[r2SCAN+rVV10] a-La2Si2O7, one triplet O2 molecule, deepest energy well in a single cell, centered 2.81 Å from the closest atom of the undisturbed matrix, with a closest O–O contact of 2.65 Å (remark: not checked against measurements; a learned potential made the glass; the search can miss sites where the gas takes an electron or reacts): gas insertion energy E_ins (w.r.t. the free gas, negative for binding) = -0.27 eV, change in zero-point energy on dissolution = 0.03 eV
[TASK on r2SCAN geometries] α-Ga2O3 (R-3c) doped with Al on 3.12% of the Ga sites (1.3×10²¹ cm⁻³), periodically repeated neutral dopants, lattice constants fixed at the undoped r2SCAN values, no SOC (remark: not checked against measurements): computed energy gap of the pure host crystal = 4.579 eV, energy separation of filled and empty bands in the doped crystal at the calculated k-points = 4.611 eV
[RPBE//rev-vdW-DF2] reaction Rh(EtCp)(cod)* → Rh(EtCp)* + cod* on Rh(211) precovered with 7.9 O per nm², 1.78 nm² cell, cod: 1,5-cyclooctadiene (remark: the layer rearranges into a higher form than its reference, and a lower one may exist; DFT didn't follow the whole path; the reactant is unbound in this method, so this means little): activation energy (E_a) relative to the adsorbed reactant state = 2.19 eV
[harmonic transition-state theory on rev-vdW-DF2] the reaction H2* → 2 H* on Al-terminated γ-TiAl(110) precovered with 10.2 CH3 per nm², 1.37 nm² cell (remark: this method missed its lab check on clean surfaces' barriers; the surface itself rearranges; the layer rearranges into a lower form than its reference; the layer has a lower arrangement that the search missed; counts from the reactant's rearranged layer; may include a further rebuilding of the surface): decadic logarithm of the forward rate coefficient in s⁻¹ at 200 °C = -2.8, decadic logarithm of the forward rate coefficient in s⁻¹ at 300 °C = -0.6, decadic logarithm of the forward rate coefficient in s⁻¹ at 400 °C = 1.0, log10 k_b (s⁻¹ per site, unit coverages) at 300 °C = -10.0
[BEEF-vdW on rescaled rev-vdW-DF2 geometries] Sn_Si in NiSi(010) (Ni/Si-terminated, site depth 3.3 Å), b < a < c setting (remark: the same calculation in rev-vdW-DF2 missed its lab check on pure metals): E_f(Sn_Si) with μ_Sn from solid α-Sn and μ_Si from solid Si = 1.27 eV, segregation energy relative to the equivalent site 5.0 Å below the surface (negative if this site is favored) = -0.12 eV
[PBEsol + non-self-consistent spin-orbit coupling on rescaled r2SCAN geometries] TaSi2 (P6222), freestanding NW (wire axis ∥ [0001], D = 0.65 nm), 15-atom Ta5Si10 repeat unit (remark: partly reconstructed from the ideal cut): density of states at the Fermi level = 0.269 states/(eV atom)
[rev-vdW-DF2] the reaction IrO(EtCp)* → IrO* + (EtCp)* on Ir(100): stretched Ir-C bond length in the TS geometry (bond breaking) = 2.75 Å, transition-state imaginary-mode wavenumber with immobile slab atoms, sign dropped = 68 cm-1, Q_ads^TS (Bader, net) = -0.10 e, ZPE correction to the forward barrier = -0.01 eV
[G0W0@ωB97X-D3(BJ)//ωB97X-D3(BJ)] gaseous Ni(C2H4)(CO)2, name: dicarbonyl(ethylene)nickel (remark: not checked against measurements): binding energy of occupied level 7, counted from the highest, with levels of like energy grouped = 13.1 eV, binding energy of occupied level 8, counted from the highest, with levels of like energy grouped = 14.8 eV, binding energy of occupied level 9, counted from the highest, with levels of like energy grouped = 14.8 eV, binding energy of occupied level 10, counted from the highest, with levels of like energy grouped = 16.0 eV, binding energy of occupied level 11, counted from the highest, with levels of like energy grouped = 16.1 eV, binding energy of occupied level 12, counted from the highest, with levels of like energy grouped = 19.0 eV
[r²SCAN] non-crystalline In–Ga–Zn oxide with [In]:[Ga]:[Zn] = 1:2:1, In atom (bonded to 5 O at 2.02 to 2.35 Å), quenched sample no. 6, free of defects (remark: such values missed their lab check, which had only other elements; a learned potential made the glass): indium-115 quadrupolar coupling C_Q = 173 MHz, quadrupolar asymmetry parameter η_Q = 0.53
[PBEsol ΔSCF on r2SCAN+rVV10 geometries] bare (100) face of MgO, Cl atom (in Cl3Si; bonded to Si; Cl-Si 2.03 Å; one of 2 alike) of the adsorbed product of the step Si2Cl6 → SiCl3* + SiCl3* (SiCl3 = trichlorosilyl), surface coverage 0.71 nm⁻² (remark: its lab check passed, but had no case like this; the product may have lower forms): binding energy E_b of the chlorine 2p3/2 level with respect to the vacuum level of the surface without adsorbates (calibrated to one measured line) = 204.90 eV
[DD-r2SCAN] ZB GaAs, (C_As + V_Ga) complex, spin magnetic moments of 1 and 2 μB in charge states -1 and -2, respectively, metastable in charge state -1 (remark: may be a broken-symmetry spin state; the pair isn't bound at some charges): mass-weighted structural difference ΔQ = (Σ m_i ΔR_i²)^½ between charge states -1 and -2 = 3.37 amu^½ Å, largest shift in atomic position between the relaxed -1 and -2 charge states = 0.27 Å
[rev-vdW-DF2] bare wurtzite ZnO(10-10), ordered monolayer of the carboxylic acid C13H10O2 (R-COOH → RCOO* + H*, R = biphenyl-4-yl, H* on a surface anion) (remark: not checked against measurements; a small difference, which magnifies errors): differential reaction energy per molecule from 2.39 to 2.98 molecules/nm² (negative = favorable) = -3.2 eV, differential reaction energy per molecule from 2.98 to 3.98 molecules/nm² (negative = favorable) = -1.9 eV
[PBEsol] a single Cu adatom on Ta(110) with Cr in a quarter of its top layer (remark: not checked against measurements; the search for paths was incomplete; a saddle lies slightly off the traced path; the added element's arrangement is assumed): adatom migration barrier for hopping in the most favourable direction = 0.619 eV, surface exchange barrier = 1.128 eV
[harmonic transition-state theory on optB88-vdW//rev-vdW-DF2] the reaction SiH3Cl* → SiH3* + Cl* on Si-terminated tetragonal MoSi2(112) precovered with 16.9 F per nm², 1.24 nm² cell (remark: the same calculation in rev-vdW-DF2 missed its lab check on clean surfaces' barriers; the layer has a lower arrangement that the search missed; the surface itself rearranges; may include a further rebuilding of the surface): log10(s_r) at 300 °C, with s_r the reactive sticking coefficient without blocking by the layer = -25.4
[PBEsol on rescaled r2SCAN geometries] Cu3Al (Pmmn), freestanding 0.42 nm (100) film, a shorter than b, 2 atomic layers, 300 K, current along [001] (remark: not checked against measurements): ballistic Landauer conductance per width = 6.36 G₀/nm, ballistic conductance per unit cross-sectional area = 1.18 ×10¹⁵ S/m², specific ballistic conductance (G/A) divided by its bulk value = 1.23, σ/σ_bulk (same constant τ) = 1.21
[r2SCAN+rVV10//rev-vdW-DF2] solid Hf(C15H39N4Si3)(NHtBu) (C15H39N4Si3 has SMILES C[Si](C)(C)[N-]CCN(CC[N-][Si](C)(C)C)CC[N-][Si](C)(C)C), molecular crystal, space group Cc, 2 formula units per primitive cell, hypothetical packing copied from the Zr analogue, an ordered model of a disordered crystal (remark: the same calculation in rev-vdW-DF2 missed its lab check on differences between like compounds): sublimation energy at 0 K without ZPE = 138.6 kJ/mol, enthalpy of sublimation at 298 K = 136.0 kJ/mol
[ωB97X-V] gas-phase protonolysis TS for W(CH3O)Cl5 + CH3OH → W(CH3O)2Cl4 + HCl, on the singlet potential energy surface: bond-forming H···Cl distance = 1.70 Å, Mayer bond order of the forming H-Cl bond = 0.36
[r2SCAN+rVV10//rev-vdW-DF2] atomically adsorbed chlorine on Br-covered Mo3Si(110) (Si-terminated, initial Br coverage 7.4 per nm²), lateral cell area: 1.35 nm² (remark: the same calculation in rev-vdW-DF2 missed its lab check on clean surfaces): binding energy to the surface (negative if bound) = -2.50 eV, change in adsorption energy relative to the clean surface (positive = weaker binding) = 0.85 eV
[one-shot HSE06 on r2SCAN+rVV10 orbitals and geometries] free-standing α-PbO2-type (Pbcn) TiO2(110) slab with 4 cation layers, hkl in the 4.5 × 5.5 × 4.9 Å cell setting, 3 H2O/35 Å² adsorbed on each face (remark: not checked against measurements; these methods wrongly put other TiO2 phases below rutile): energy with respect to bulk rutile (P42/mnm) and gas-phase H2O at 0 K = -88.6 meV per cation, E_rel of the parent bulk (ref. bulk rutile, P42/mnm) = -8.7 meV per cation
[HISS] near-interface oxygen vacancy in a-Al2O3/a-InGaZn4O7, 0.7 Å into the amorphous Al2O3 from interface 1, total charge +2, reaction: H in the O vacancy + H on a nearby anion → the vacancy + H2 (remark: one path at one site in one model; the H2 is bound to the site; the top is that of the reactants' approach, before the bond breaks; the reactants have a lower arrangement; not checked against measurements): forward barrier height = 0.02 eV
[HSE06] zinc-blende ZnSe, Se_Zn, spin-polarized, total moment 0 μB at charge state 0 and 1 μB at charge state -1 (remark: from an extrapolated curve; such values missed their lab check): reorganisation energy λ for q = -1, starting at the q = 0 equilibrium geometry = 1.05 eV
[PBEsol ΔSCF on r2SCAN+rVV10 geometries] non-crystalline SiO2 carrying 4.1 OH per nm² of surface, Cl atom (in ClSb; bonded to Sb) of the adsorbed product of the step O-H* + O-SbCl2* → (O)2SbCl* + HCl (earlier: SbCl3 binds at O-H and loses Cl as HCl), surface coverage 0.69 nm⁻² (remark: its lab check passed, but had no case like this; one small patch, and a learned potential made the glass; the surface is metastable, as it has a lower form; the product may have lower forms; less sure, as electrons probably drifted into a level that the hole pulls down): binding energy E_b of the chlorine 2p3/2 level with respect to the vacuum level of the surface without adsorbates (calibrated to one measured line) = 204.98 eV
[LAK ΔSCF on r2SCAN geometries] non-crystalline In–Ga–Zn oxide with [In]:[Ga]:[Zn] = 5:1:6, Zn atom (neighbours O at 1.96, 2.03 and 2.03 Å; H at 1.68 Å; nearest metal Zn at 2.87 Å; 1.68 Å from the defect) at two interstitial H from a split H2 (charge 0; as one H on metal and a hydroxyl; the metals nearest to either H are Zn at 1.7 Å, Zn at 1.8 Å, In at 2.7 Å, Zn at 2.7 Å and Zn at 2.7 Å) (remark: not checked against measurements; a learned potential made the glass): Zn 2p core-level binding energy shift relative to the Zn average in the defect-free film = 0.22 eV
[TASK] N_O near the a-Al2O3/a-In3GaZn2O8 interface, at a depth of 0.1 Å in amorphous In3GaZn2O8 from interface 1, with 1 Al, 1 Ga and 1 In nearest neighbors (remark: one site in one model; a metastable level in HSE06; the glass itself may hold the carrier; not converged with the cell's size; the same calculation in HSE06 missed its lab check): thermodynamic transition level ε(+1/0) relative to the valence band maximum of amorphous In3GaZn2O8 = 0.40 eV